First-principles data

CsAlF4 (cesium aluminum fluoride) in P4/mmm by r2SCAN0 → calculated least direct gap 11.26 eV, density 4.43 g/cm³, energy above competing phases 11 meV/atom
NaIn5Se5S3 in R3m by r2SCAN+rVV10 → density 5.06 g/cm³, energy above competing phases 13 meV/atom, cohesive energy 3.45 eV/atom
intermetallic Li2MgPb in Fm-3m by r2SCAN+rVV10 → bulk modulus 34 GPa
ordered Zr1.5Ti0.5S3 in C2/m by r²SCAN → volume 19.8 Å³ per atom
Cs2CuAuO2 (cesium copper gold oxide) in Imm2 by r²SCAN → density 5.99 g/cm³, energy above competing phases 6 meV/atom, cohesive energy 3.40 eV/atom
OsBeSi (osmium beryllium silicide) in Pnma by r²SCAN → volume 11.4 Å³ per atom
LiGe2VO6 in C2/c by r2SCAN+U → formation energy -2.16 eV per atom
NaCu2Sb2 in P4/nmm by r2SCAN+rVV10 → magnetic moment 0.00 μB per atom
lithium-intercalated graphite (LiC6) by r²SCAN → density 2.22 g/cm³, energy above competing phases 0 meV/atom, cohesive energy 6.78 eV/atom, states at Fermi level 0.15 per eV per atom
intermetallic RuRh4Ga5 in C2/m by r²SCAN → volume 13.5 Å³ per atom
YMn4Pt2Ge2 (yttrium manganese platinum germanide) in I4/mmm by r2SCAN+rVV10 → formation energy -0.63 eV per atom
RaAg2Hg2S4 (radium silver mercury sulfide) in P4/nbm by HSE → calculated band gap 2.52 eV
stibivanite (VSb2O5) in C2/c by r2SCAN+U → density 4.95 g/cm³, energy above competing phases 155 meV/atom; vs experiment: density = 5.26 g/cm³ (stibivanite-2M, calculated from X-ray cell)
Na2CdSe2 (sodium cadmium selenide) in Ibam by HSE → calculated least direct gap 2.19 eV
Mn2O3 (manganese oxide) in Cc by r2SCAN+U+rVV10 → magnetic moment 1.60 μB per atom
Co4BP3 in Pm by r²SCAN → density 6.76 g/cm³, energy above competing phases 75 meV/atom, cohesive energy 4.79 eV/atom, states at Fermi level 0.18 per eV per atom